When Re2Mo2S5Se3 (space group Pm) is calculated with BLYP (remark: doubtful: it includes the strain energy of another functional's geometry), the enthalpy of mixing ΔH_mix from the Pm end members Mo4S5Se3 and Re4S5Se3 is 46.69 meV per atom.